First-principles data

At the PBE level, Na2SO4 (I-42d) shows a formation energy of -1.78 eV per atom. When Na2SO4 (II) is measured, the formation enthalpy is -330.9 kcal/mol (298 K).

According to r2SCAN, orthorhombic Li4CrN3 (Ibca, #73) has a V/N of 9.2 Å^3/atom.